Al2B2PN3 (Fmm2) by DFT-PBEsol (remark: doubtful: the cell and its end members may not have kept one structure) → energy relative to the composition-weighted average of AlBN₂ and AlBP₂ in their P4̄m2 forms 268.5 meV atom⁻¹